First-principles data

crystal, space group, case, method, remark, "initial-state As 3d BE shift vs. pristine bulk (one atom, 1.4 Å from defect center) [eV]", "initial-state As 3d BE shift vs. pristine bulk (one atom, 2.0 Å from defect center) [eV]", "As 3d BE(defective) − BE(pristine), initial state only, 2-atom mean for the lower-valued of 2 kinds of site at 3.2 Å from the defect centre [eV]", "initial-state As 3d core-level binding energy shift relative to the pristine crystal, averaged over 2 atoms at 3.2 Å from the defect center (higher value of 2 inequivalent site types at that distance) [eV]", "initial-state As 3d BE shift vs. pristine bulk (one atom, 4.3 Å from defect center) [eV]", "initial-state As 3d BE shift vs. pristine bulk (one atom, 4.4 Å from defect center) [eV]"
zinc-blende GaAs, F-43m, "As on Ga's site next to Zn on Ga's site, charge -1", r2SCAN meta-GGA, such values missed their lab check; one k-point can split like atoms by about 0.3 eV, -0.17, 0.64, -0.51, -0.20, -0.49, -0.15